Simulation summary

PET-OMat-S+D3(BJ) (machine-learned potential) gives CsRb<sub>3</sub>Ni<sub>2</sub>Bi<sub>4</sub> (Amm2) a transverse elastic wave velocity in the polycrystal of 1.280 km/s and a Debye temperature from elastic constants of 129.6 K.